DFT results

Ru(cyclo[C(CH2CH2)CHCHCHCH])(EtCp) adsorbed on Al/Ru-terminated RuAl(110) / rev-vdW-DF2 (remark: an adsorbate's ring lies on the surface, and has nearly left its metal) / C-H bond length of the adsorbed species: 1.24 Å / maximum C-C bond length within the adsorbate: 1.54 Å
SiH3CH3 on Si-terminated C54 TiSi2(111) with preadsorbed CH3 (10.3 nm⁻²), A = 1.36 nm² / rev-vdW-DF2 (remark: the surface itself rearranges; the layer rearranges into a lower form than its reference; the layer has a lower arrangement that the search missed; may include a further rebuilding of the surface) / C-H bond length of the adsorbed species: 1.10 Å / C-Si bond length of the adsorbed species: 1.88 Å / length of the longest Si-H bond within the adsorbed species: 1.50 Å